Calculated properties

orthorhombic CoFeSi (Pnma) by HSE06 -> density of states within about 0.4 eV of the Fermi level 0.257 states/eV per atom, spin polarisation near the Fermi level -20.00 %, largest spin moment on one atom 3.017 μB
cubic Laves phase Co2Ti by HISS -> density of states within about 0.4 eV of the Fermi level 0.827 states/eV per atom
monoclinic CoRh2Ir8 (C2/m) by r²SCAN+rVV10 -> density of states within about 0.4 eV of the Fermi level 0.992 states/eV per atom, spin polarisation near the Fermi level 1.71 %, largest spin moment on one atom 1.935 μB
D019 InTi3, In-site Bi (Bi_In), site fraction 1/6 by HSE06 -> density of states within about 0.4 eV of the Fermi level 0.640 states/eV per atom
orthorhombic ordered Mg0.5Zn0.5Au (Immm) by AM05 -> density of states within about 0.4 eV of the Fermi level 0.242 states/eV per atom
TiIrO4 (Pmn21) by r2SCAN (remark: doubtful: the average over energy may be far from the value at the Fermi level itself, and can even change the other way) -> density of states within about 0.4 eV of the Fermi level 0.312 states/eV per atom
RhIn4 (P2/m), neutral In interstitial, 30-atom cell by HSEsol -> density of states within about 0.4 eV of the Fermi level 0.421 states/eV per atom
tetragonal ordered Zr0.5Ti0.5N (P4mm), N-site C (C_N) (site 3 of 6), site fraction 1/24 by r²SCAN+SOC -> density of states within about 0.4 eV of the Fermi level 0.388 states/eV per atom